Computed values

We ran r2SCAN on vacancy-assisted lithium migration in cubic rhodium aluminide (RhAl) [Pm-3m, No. 221] (Rh-site substitutional–vacancy pair, vacancy also on the Rh site) (remark: not checked against measurements; an upper bound; activation energies built on it missed their lab check) and found that its migration barrier in all three dimensions is 3.57 eV and its energy of the highest solute–vacancy exchange transition state above the lowest-energy solute–vacancy pair is 1.92 eV. When diffusion of the interstitial O along the (101)[010] symmetric tilt grain boundary in θ-CuAl2 is calculated with r2SCAN (remark: not checked against measurements; a lower structure of the clean boundary exists), the ΔEm ([010]) is 2.22 eV, the ΔEm ([-101]) is 2.22 eV, the lowest-direction migration energy relative to bulk is 0.86 eV and the migration barrier in the easiest direction minus the bulk's, plus the segregation energy is 0.32 eV. When diffusion of the pair of substitutional Ti and a vacancy on Ni sites along the Σ9 (221)[1-10] symmetric tilt grain boundary in CsCl-type NiAl is calculated with RPBE (remark: not checked against measurements; a path might leave an antisite behind; a lower path may exist), the ΔEm ([1-10]) is 2.17 eV, the ΔEm ([11-4]) is 2.79 eV, the lowest-direction migration energy relative to bulk is -0.30 eV and the migration barrier in the easiest direction minus the bulk's, plus the segregation energy is -1.43 eV. When V migration by the vacancy mechanism in hcp Co [P63/mmc] (path: the lowest for long-range travel, on Co's site, paired with a vacancy of Co) is calculated with RPBE, the activation barrier for hopping is 0.88 eV. When an adatom of silicon on the C11b-phase MoSi2(103) surface terminated by both Mo and Si atoms (unreconstructed surface) is calculated with RPBE (remark: the same calculation in r2SCAN missed its lab check on pure metals' adatoms; this ideal face wouldn't be stable in equilibrium), the migration energy Em for motion along [010] is 0.52 eV, the migration energy in the [010] direction referenced to the lowest metastable state on the path is 0.28 eV and the hopping barrier across [010] is 0.91 eV. We ran optB86b-vdW on r2SCAN geometries on interstitial germanium diffusion in hexagonal molybdenum monocarbide (MoC) [P-6m2, No. 187] (remark: not checked against measurements) and found that its in-plane migration barrier, (001) plane is 1.64 eV, its upper bound on the migration barrier for three-dimensional diffusion is 4.67 eV, its highest saddle-point energy along the Ge diffusion path relative to bulk Ge is 8.60 eV, its relative energy of the true interstitial configuration, referenced to the most stable configuration with the atom on a host site is 0.87 eV and its activation energy for migration as a true interstitial, with no stop on a host atom's site is 3.77 eV. When vacancy-assisted bismuth migration in cubic ruthenium monoaluminide (RuAl) [Pm-3m, No. 221] (Al-site substitutional–vacancy pair, vacancy also on the Al site) is calculated with RPBE on r2SCAN geometries (remark: not checked against measurements; a structure wasn't relaxed in its final electronic state; an upper bound; activation energies built on it missed their lab check), the migration barrier in all three dimensions is 3.14 eV and the energy of the highest solute–vacancy exchange transition state above the lowest-energy solute–vacancy pair is 2.67 eV. When Be migration by the vacancy mechanism in TaSi2 [P6222] (on Si's site, paired with a vacancy of Si) is calculated with r2SCAN (remark: not checked against measurements; activation energies built on it missed their lab check), the in-plane migration barrier, (001) plane is 0.94 eV, the upper bound on the migration barrier for three-dimensional diffusion is 1.23 eV and the energy of the highest solute–vacancy exchange transition state above the lowest-energy solute–vacancy pair is 0.86 eV. When vacancy-assisted osmium migration in trigonal Ni2Al3 [P-3m1, No. 164] (Ni-site substitutional–vacancy pair, vacancy also on the Ni site) is calculated with RPBE on r2SCAN geometries (remark: not checked against measurements; activation energies built on it missed their lab check), the in-plane migration barrier, (001) plane is 2.80 eV, the upper bound on the migration barrier for three-dimensional diffusion is 2.87 eV and the energy of the highest solute–vacancy exchange transition state above the lowest-energy solute–vacancy pair is 2.80 eV. We ran r2SCAN on V migration by the interstitial mechanism in Ti3SiC2 [P63/mmc] (remark: not checked against measurements) and found that its in-plane migration barrier, (001) plane is 0.88 eV and its highest saddle-point energy along the V diffusion path relative to bulk V is 2.76 eV. We ran RPBE on r2SCAN geometries on interstitial chromium diffusion in tetragonal TiTaN2 [I41/amd, No. 141] (alloy with an ordered atomic arrangement) (remark: not checked against measurements) and found that its migration barrier Em (∥ [100]) is 0.70 eV, its migration barrier in all three dimensions is 0.81 eV and its highest saddle-point energy along the Cr diffusion path relative to bulk Cr is 6.69 eV. When Ru migration by the vacancy mechanism in Ti [P63/mmc] (on Ti's site, paired with a vacancy of Ti) is calculated with optB86b-vdW on r2SCAN geometries (remark: not checked against measurements; a lower path may be missing), the in-plane migration barrier, (001) plane is 0.67 eV and the energy of the highest solute–vacancy exchange transition state above the lowest-energy solute–vacancy pair is 0.67 eV. We ran r2SCAN on diffusion of the pair of substitutional Ti and a vacancy on Al sites along the Σ3 (111)[1-10] symmetric tilt grain boundary in CsCl-type IrAl (remark: not checked against measurements) and found that its ΔEm ([1-10]) is 1.80 eV, its ΔEm ([11-2]) is 1.80 eV, its lowest-direction migration energy relative to bulk is -1.88 eV and its migration barrier in the easiest direction minus the bulk's, plus the segregation energy is -1.01 eV. When vacancy-assisted calcium migration in tetragonal Ru2Al3 [I4/mmm, No. 139] (Al-site substitutional–vacancy pair, vacancy also on the Al site) is calculated with r2SCAN (remark: not checked against measurements; an upper bound; activation energies built on it missed their lab check), the in-plane migration barrier, (001) plane is 1.76 eV, the upper bound on the migration barrier for three-dimensional diffusion is 3.96 eV and the energy of the highest solute–vacancy exchange transition state above the lowest-energy solute–vacancy pair is 0.31 eV. We ran PBEsol on interstitial copper diffusion in cubic scandium(III) oxide [Ia-3, No. 206] (path: the lowest for long-range travel, charge +2) (remark: not checked against measurements) and found that its activation barrier for hopping is 0.68 eV. When vacancy-assisted gold migration in cubic OsAl [Pm-3m, No. 221] (Al-site substitutional–vacancy pair, vacancy also on the Al site) is calculated with RPBE on r2SCAN geometries (remark: not checked against measurements; a lower, disordered structure isn't counted; an upper bound; activation energies built on it missed their lab check), the migration barrier in all three dimensions is 3.87 eV and the energy of the highest solute–vacancy exchange transition state above the lowest-energy solute–vacancy pair is 0.96 eV. When Ca migration by the vacancy mechanism in RhSi [Pnma] (on Si's site, paired with a vacancy of Si, axes b < a < c) is calculated with r2SCAN (remark: not checked against measurements; an upper bound; activation energies built on it missed their lab check), the migration barrier Em (∥ [010]) is 1.96 eV, the upper bound on the migration barrier for three-dimensional diffusion is 2.56 eV and the energy of the highest solute–vacancy exchange transition state above the lowest-energy solute–vacancy pair is 0.52 eV. We ran PBEsol on r2SCAN geometries on interstitial magnesium diffusion in hexagonal zirconium boride (ZrB2) [P6/mmm, No. 191] (remark: not checked against measurements) and found that its in-plane migration barrier, (001) plane is 2.21 eV, its migration barrier in all three dimensions is 2.93 eV, its relative energy of the true interstitial configuration, referenced to the most stable configuration with the atom on a host site is 1.88 eV and its activation energy for migration as a true interstitial, with no stop on a host atom's site is 0.34 eV. When Ni migration by the interstitial mechanism in θ-Al2O3 [C2/m] (path: the lowest for long-range travel along one line, charge +2) is calculated with HSE06 (remark: not checked against measurements), the activation barrier for hopping is 0.54 eV. We ran RPBE on diffusion of the interstitial Cu along the Σ13 (320)[001] symmetric tilt grain boundary in rock-salt TiN (remark: not checked against measurements) and found that its ΔEm ([001]) is 2.07 eV. We ran r2SCAN on vacancy-assisted palladium migration in tetragonal tungsten silicide (WSi2) [I4/mmm, No. 139] (W-site substitutional–vacancy pair, vacancy also on the W site) (remark: not checked against measurements; an upper bound; activation energies built on it missed their lab check) and found that its in-plane migration barrier, (001) plane is 6.91 eV, its upper bound on the migration barrier for three-dimensional diffusion is 7.83 eV and its energy of the highest solute–vacancy exchange transition state above the lowest-energy solute–vacancy pair is 3.10 eV. We ran r2SCAN on interstitial rhodium diffusion in trigonal divanadium nitride (V2N) [P-31m, No. 162] (remark: not checked against measurements) and found that its in-plane migration barrier, (001) plane is 2.08 eV, its migration barrier in all three dimensions is 2.90 eV and its highest saddle-point energy along the Rh diffusion path relative to bulk Rh is 6.48 eV. We ran PBEsol on r2SCAN geometries on vacancy-assisted germanium migration in hexagonal vanadium aluminium carbide (V2AlC) [P63/mmc, No. 194] (Al-site substitutional–vacancy pair, vacancy also on the Al site) (remark: not checked against measurements; activation energies built on it missed their lab check) and found that its in-plane migration barrier, (001) plane is 0.85 eV and its energy of the highest solute–vacancy exchange transition state above the lowest-energy solute–vacancy pair is 0.61 eV. When interstitial silver diffusion in orthorhombic iridium monosilicide (IrSi) [Pnma, No. 62] (cell setting with b < a < c) is calculated with r2SCAN (remark: not checked against measurements), the migration barrier Em (∥ [010]) is 1.54 eV, the migration barrier in all three dimensions is 2.27 eV, the highest saddle-point energy along the Ag diffusion path relative to bulk Ag is 4.51 eV, the relative energy of the true interstitial configuration, referenced to the most stable configuration with the atom on a host site is 1.28 eV and the activation energy for migration as a true interstitial, with no stop on a host atom's site is 2.22 eV.